Simulation summary

[LDA on r2SCAN+rVV10 geometries] a free-standing (110) film of 6 cation layers cut from tetragonal (P42/nmc) HfO2, indexed on a 3.6 × 3.6 × 5.2 Å cell, with 1 HF taken up on each face per 26 Å² cell (remark: not checked against measurements; it may have no barrier to the lower form; the bare film was held to its symmetry; only metastable): energy change from the bare film (per HF taken up, negative if favorable) = -2.769 eV